Calculated properties

SrEuSi in Pnma by r2SCAN => formation enthalpy -0.5 eV/atom
Y2CuTe4 in Fd-3m by r2SCAN+rVV10 => formation enthalpy -1.1 eV/atom
Mg6PdIn3 in No. 11 by r2SCAN => formation enthalpy -0.2 eV/atom
CuCdZnF6 in P-31c by r2SCAN => formation enthalpy -2.3 eV/atom
CdMn3Br8 in No. 166 by r2SCAN+U+rVV10 => formation enthalpy -1.2 eV/atom
La4Pt3Zn in No. 25 by r2SCAN => formation enthalpy -1.0 eV/atom
YZr4Rh5 in P4/mmm by r2SCAN => formation enthalpy -0.8 eV/atom
Ti2RhGe2 in C2/m by r2SCAN => formation enthalpy -0.7 eV/atom